{"compound": "NaCl-type CuBr", "method": "r2SCAN", "Fröhlich hole–LO-phonon coupling constant α": 4.11, "Fröhlich polaron binding energy for holes [meV]": 62.3, "average energy of the polar LO modes [meV]": 14, "ε∞ (polaron model input)": 6.90, "static dielectric constant used in the polaron calculation": 77.6}